amorphous InGaZnO_x (In/Ga/Zn molar ratio 2/1/1), O atom (bonded to 2 In, 1 Ga and 1 Zn; to 3 In and 1 Zn without the defect; 2.68 Å from the defect) at an O vacancy holding one H (charge -1; as H on metal; the missing O was bonded to 3 In and 1 Zn; nearest metals Zn at 1.8 Å, In at 2.2 Å, In at 2.7 Å, In at 2.8 Å and In at 3.4 Å) by r²SCAN (remark: not checked against measurements; a learned potential made the glass; it may ionize in a larger cell; metals trap two of the electrons, and in HSE06 such forms are almost never as stable as charge +1; without the cell's charged background, about 0.2 eV higher per unit of positive charge; with the core hole its sign may differ) -> initial-state O 1s core-level binding energy shift relative to the O average in the defect-free film -0.28 eV, change in the atom's initial-state O 1s binding energy on introducing the defect 0.14 eV
α-GeSe (space group Pnma), interstitial Ni by r2SCAN+rVV10 -> minimum Ni–Ge interatomic distance in charge state +1 2.27 Å, minimum Ni–Ge interatomic distance in charge state 0 2.27 Å
the gas-phase dissociative ionization e⁻ + SeO(OH)2 → SeO(OH) + OH⁺ + 2 e⁻ by B2GP-PLYP-D3(BJ)//ωB97X-D3(BJ) (remark: not checked against measurements) -> 0 K thermochemical threshold energy 15.73 eV
Si-terminated C11b MoSi2(001) with a flat, clean surface, cut with its top layer 1.29 Å above the next (Mo) layer, primitive surface cell by LAK + Boltzmann transport (remark: the same calculation in r2SCAN missed its lab check on pure metals) -> 1 − p, with p the Fuchs specularity parameter (0 for specular reflection) 0.000, resistivity size-effect coefficient per surface, Δρ × t, thick-film limit 0.01 μΩ cm nm, 1 - p, unrelaxed (0 for a specular surface) 0.000, excess resistivity × film thickness per surface, thick-film limit, assuming completely diffuse surface scattering 67.60 μΩ cm nm
amorphous GaZnO_x (Ga/Zn = 5/1), Ga atom (bonded to 4 O; 3.55 Å from the defect) at an O vacancy holding one H (charge +1; as H on metal; the missing O was bonded to 3 Ga; nearest metals Ga at 2.0 Å, Ga at 2.4 Å, Ga at 2.5 Å, Ga at 3.1 Å and Zn at 3.5 Å) by LAK on r2SCAN geometries (remark: such values missed their lab check; a learned potential made the glass) -> C_Q(⁷¹Ga) 6.4 MHz
amorphous WO3 with 4.1 OH per nm² (a model of tungsten's native oxide), reaction O-H* + Ru(EtCp)(NC4H4) → O-Ru(EtCp)* + pyrrole (Ru(EtCp)(NC4H4) = (ethylcyclopentadienyl)(pyrrolyl)ruthenium), 1.46 nm² cell, gas at 10 Pa by transition-state theory on r2SCAN+rVV10 (remark: this method missed its lab check on sticking probabilities; one patch of a glass that a learned potential made) -> log10 of net reaction events per site per second at 150 °C, disregarding competing reactions 3.7, log10 of net reaction events per site per second at 250 °C, disregarding competing reactions 4.1, log10 of net reaction events per site per second at 350 °C, disregarding competing reactions 4.0, log10 of net reaction events per site per second at 450 °C, disregarding competing reactions 3.8
pristine Ru(0001), reaction MoCl5 → MoCl4* + Cl* at a full inhibitor layer of aniline (bound by aniline → C6H6N* + ½ H2; 1.9 per nm²), 1.57 nm² surface unit cell, gas-phase pressure of 10 Pa by transition-state theory on optB88-vdW//r2SCAN+rVV10 (remark: not checked against measurements; an unconfirmed saddle; other bonds change too; the inhibitors move aside, over an unknown barrier; with estimated vibrations) -> common logarithm of the rate coefficient for the reverse process (per second) at 400 °C 7.6
(001)-oriented polar orthorhombic HfO2 (space group Pca2_1) between short-circuited (111)-oriented copper electrodes, film: 8 cation layers, single domain, electrodes: FCC Cu strained to film, interfaces: abrupt, polarization reference: cubic fluorite by PBEsol with a finer k-mesh on r2SCAN+rVV10 geometries (remark: the same calculation in HSE06 missed its lab check; the electrode is strained by up to 5.3%) -> n-type Schottky barrier with polarisation pointing away from the interface 2.22 eV, n-type Schottky barrier with polarisation pointing towards the interface 2.45 eV, hole Schottky barrier height with polarization pointing away from the interface 2.20 eV, p-type Schottky barrier with polarisation pointing towards the interface 1.97 eV